Simulation summary

HSE06 run on Br6CdCsLu (space group P312) finished: formation energy = -1.76 eV per atom